We ran HSE06 on a defect pair of a Ga antisite on the As site and a substitutional S impurity at the As site in zinc-blende gallium arsenide (charge 0, spin 1/2, about C1 symmetry, nucleus: As with 4 Ga at 2.45 to 2.49 Å, 3.94 Å from the atom with the most spin) (remark: sensitive to the k-mesh; the sign means little, as η is near 1) and found that its ⁷⁵As NQCC is -19.1 MHz and its EFG asymmetry (V<sub>xx</sub> − V<sub>yy</sub>)/V<sub>zz</sub> is 0.91.